4H-SiC (P63mc) with Cd on 2.78% of the Si sites (1.3×10²¹ cm⁻³), periodic array of neutral dopants, site beside 4 C (hexagonal), at the undoped r2SCAN lattice, site symmetry 3m, no spin-orbit coupling / LAK on r2SCAN geometries (remark: not checked against measurements; another form is close in energy, and other methods may prefer it; the valence band edge is ill-defined) / calculated mean energy of the second-lowest minority-spin impurity band in the gap above the valence band edge: 0.69 eV / calculated bottom of the second-lowest minority-spin impurity band in the gap above the valence band edge: 0.56 eV / calculated E_top of the second-lowest minority-spin gap impurity band, referenced to EV: 1.12 eV / electron occupancy of the next-to-lowest minority-spin impurity band in the gap: 3 % / Cd share of the second-lowest minority-spin impurity band in the gap: 20 % / projected weight on the cadmium dopant's neighbours of the second-lowest minority-spin impurity band in the band gap: 41 %
3C-SiC (space group F-43m) doped with 3.0×10²¹ cm⁻³ Be occupying 6.25% of the Si sites, ordered neutral dopants, r2SCAN lattice parameters of the pristine host, site symmetry -43m, spin-orbit coupling neglected / HSE06 on r2SCAN geometries (remark: not checked against measurements; another form is close in energy, and other methods may prefer it; its carriers are neither clearly free nor bound; the valence band edge is ill-defined) / calculated mean energy of the second-lowest minority-spin impurity band in the gap above the valence band edge: 0.54 eV / calculated bottom of the second-lowest minority-spin impurity band in the gap above the valence band edge: 0.17 eV / calculated E_top of the second-lowest minority-spin gap impurity band, referenced to EV: 0.83 eV / electron occupancy of the next-to-lowest minority-spin impurity band in the gap: 15 % / Be share of the second-lowest minority-spin impurity band in the gap: 9 % / projected weight on the beryllium dopant's neighbours of the second-lowest minority-spin impurity band in the band gap: 42 %
HfS2 (P-3m1) with As on 5.56% of the S sites (1.7×10²¹ cm⁻³), bulk layered crystal, periodic array of neutral dopants, at the undoped r2SCAN+rVV10 lattice, no spin-orbit coupling / HSE06 on r2SCAN+rVV10 geometries (remark: not checked against measurements; the valence band edge is ill-defined) / calculated mean energy of the second-lowest minority-spin impurity band in the gap above the valence band edge: 0.88 eV / calculated bottom of the second-lowest minority-spin impurity band in the gap above the valence band edge: 0.72 eV / calculated E_top of the second-lowest minority-spin gap impurity band, referenced to EV: 1.31 eV / electron occupancy of the next-to-lowest minority-spin impurity band in the gap: 0.0 % / As share of the second-lowest minority-spin impurity band in the gap: 34 % / projected weight on the arsenic dopant's neighbours of the second-lowest minority-spin impurity band in the band gap: 28 %
P63mc 4H-SiC with 0.781% substitution of Si by N (3.8×10²⁰ cm⁻³), periodic supercell, dopant charge state q = 0, k site next to 4 C, undoped r2SCAN cell parameters, site point group Cs, SOC not included / TASK on r2SCAN geometries (remark: not checked against measurements; another form is close in energy, and other methods may prefer it) / calculated mean energy of the second-lowest minority-spin impurity band in the gap above the valence band edge: 2.21 eV / calculated bottom of the second-lowest minority-spin impurity band in the gap above the valence band edge: 2.02 eV / calculated E_top of the second-lowest minority-spin gap impurity band, referenced to EV: 2.31 eV / electron occupancy of the next-to-lowest minority-spin impurity band in the gap: 0.0 % / N share of the second-lowest minority-spin impurity band in the gap: 28 % / projected weight on the nitrogen dopant's neighbours of the second-lowest minority-spin impurity band in the band gap: 32 %
InAlP2 (P-4m2) doped with carbon to 3.4×10²⁰ cm⁻³ (3.12% of the indium sites), long-range-ordered alloy, q = 0 dopant with periodic images, r2SCAN lattice of the undoped host, site point group m, no SOC / r2SCAN meta-GGA (remark: not checked against measurements; another form is close in energy, and other methods may prefer it) / calculated mean energy of the second-lowest minority-spin impurity band in the gap above the valence band edge: 1.87 eV / calculated bottom of the second-lowest minority-spin impurity band in the gap above the valence band edge: 1.60 eV / calculated E_top of the second-lowest minority-spin gap impurity band, referenced to EV: 2.06 eV / electron occupancy of the next-to-lowest minority-spin impurity band in the gap: 0.0 % / C share of the second-lowest minority-spin impurity band in the gap: 12 % / projected weight on the carbon dopant's neighbours of the second-lowest minority-spin impurity band in the band gap: 21 %